DFT results

Task: estimate the r2SCAN result for Zr3TcZn2 (P4/mmm).
Answer: real dielectric function ε1(633 nm) 7.7 and optical dielectric constant (imaginary part, 633 nm) 25

Q: What does r2SCAN give for ZrNi4Ge2 (P42/mnm)?
A: The real dielectric function ε1(633 nm) is -5.3 and the optical dielectric constant (imaginary part, 633 nm) is 16.

Task: estimate the r2SCAN result for Ca3Rh8B6 (Fmmm).
Answer: real dielectric function ε1(633 nm) 2.0 and optical dielectric constant (imaginary part, 633 nm) 16

Task: estimate the r2SCAN result for SrMg5Si2 (Immm).
Answer: real dielectric function ε1(633 nm) 10 and optical dielectric constant (imaginary part, 633 nm) 24

Task: estimate the r2SCAN result for Mg2AlSi2 (P-1).
Answer: real dielectric function ε1(633 nm) 9.4 and optical dielectric constant (imaginary part, 633 nm) 25

Task: estimate the r2SCAN result for CaRh2Si (P63/mmc).
Answer: real dielectric function ε1(633 nm) -4.8 and optical dielectric constant (imaginary part, 633 nm) 18

Q: What does r2SCAN give for Y2Ag3Ga (Pmm2)?
A: The real dielectric function ε1(633 nm) is -7.8 and the optical dielectric constant (imaginary part, 633 nm) is 13.

Task: estimate the r2SCAN result for CuSn (Pnma).
Answer: real dielectric function ε1(633 nm) -17 and optical dielectric constant (imaginary part, 633 nm) 29